Calculated properties

Calculations on Mo2VTe4Se2 (P3m1) with r²SCAN+rVV10 yield a magnetic moment per atom of 0.12 μB/atom.
Calculations on BaNpO4(OH)·H2O (P-1) with r²SCAN yield a bulk modulus of 48 GPa.
With r²SCAN+rVV10, we obtain for K4IBr2Cl (Imma) an effective mass of holes in the a direction of 0.84 m_e, a hole eff. mass (b direction) of 28 m_e and a hole effective mass along the c axis of 29 m_e.
Calculations on AuCs6Br2Cl3 (C2/m) with r²SCAN + spin-orbit coupling yield a hole-band spin splitting of 0.00 meV, a spin-splitting parameter α of the valence band of 0.00 eV Å, a conduction-electron spin splitting of 0.00 meV and a CB spin-splitting coefficient α of 0.00 eV Å.
With r²SCAN, we obtain for BiAu3 (Pmmn) a DOS at the Fermi level of 0.38 per eV per atom.
With r²SCAN, we obtain for Sc2VInN (P4/mmm) a formation energy of -1.06 eV atom⁻¹.
Calculations on InAu2Ca5 (I4/mcm) with r²SCAN yield an optical reflectivity R at 450 nm of 66 %, an optical reflectivity R at 550 nm of 64 %, an optical reflectivity R at 633 nm of 65 % and an optical reflectivity R at 650 nm of 66 %.
With r²SCAN, we obtain for RuAgTlF6 (C2) an effective mass of holes in the a direction of 4.4 m_e.